Simulation summary

Compound & Symmetry & System & Functional & Surface energy per unit area [J/m2] \\
\hline
(010)-oriented HfMoAs4 surface & Cm, no. 8 & film 6.7 angstroms in thickness & PET-OMAD-S (machine-learned potential) & 1.52 \\